First-principles data

PBEsol+U+V (U and V by linear response) gives monoclinic MnTeO3 [Cc] (element: Mn) a fundamental gap from Hubbard-corrected PBEsol (PBEsol+U+V) of 2.74 eV.

PBEsol+U+V (U and V by linear response) gives MnFeAsO6 [P-421m] (element: Fe) a fundamental gap from Hubbard-corrected PBEsol (PBEsol+U+V) of 0.76 eV.

PBEsol+U+V (U and V by linear response) gives tetragonal Cs2NiF5 [P4/mmm] (element: Ni) a fundamental gap from Hubbard-corrected PBEsol (PBEsol+U+V) of 2.72 eV.

PBEsol+U+V (U and V by linear response) predicts that triclinic NiGaF6 [P-1] (element: Ni) has a fundamental gap from Hubbard-corrected PBEsol (PBEsol+U+V) of 1.89 eV.

PBEsol+U+V (U and V by linear response) predicts that Mn2VCl6 [P-31m] (element: Mn) has a fundamental gap from Hubbard-corrected PBEsol (PBEsol+U+V) of 4.14 eV.

PBEsol+U+V (U and V by linear response) predicts that CrVO(PO4) [C2/c] (element: Cr) has a fundamental gap from Hubbard-corrected PBEsol (PBEsol+U+V) of 2.86 eV.

PBEsol+U+V (U and V by linear response) gives orthorhombic BeFeF4 [Cmcm] a fundamental gap from Hubbard-corrected PBEsol (PBEsol+U+V) of 5.15 eV.

PBEsol+U+V (U and V by linear response) gives tetragonal SrMnCl4 [I41/a] (element: Mn) a fundamental gap from Hubbard-corrected PBEsol (PBEsol+U+V) of 4.74 eV.